With PBEsol+U, we obtain for a Mn-on-W substitution in hexagonal WO3 [#191] (with 16.7% manganese) (remark: doubtful: the moment doesn't fit the electron count, so bands are partly filled on this k-mesh) a total magnetic moment per cell of 1.579 Bohr magnetons and a largest local magnetic moment (spin contribution) of 2.873 Bohr magnetons.
With PBEsol, we obtain for a neutral F self-interstitial in InMnGaF6 [#149] (periodic cell with 27 atoms) a total magnetic moment per cell of 14 Bohr magnetons and a largest local magnetic moment (spin contribution) of 4.081 Bohr magnetons.
With r²SCAN, we obtain for a Fe-on-Mo substitution (next to 4 Mo and 4 W) in WMo3 [#225] (with 16.7% iron) (remark: doubtful: the moment doesn't fit the electron count, so bands are partly filled on this k-mesh) a total magnetic moment per cell of 2.359 Bohr magnetons and a largest local magnetic moment (spin contribution) of 2.669 Bohr magnetons.
Calculations on a neutral Br-site vacancy in Tl5Te2Br [#140] (periodic cell with 32 atoms) with SCAN+rVV10 (remark: doubtful) yield a total magnetic moment per cell of 0.192 Bohr magnetons and a largest local magnetic moment (spin contribution) of 0.006 Bohr magnetons.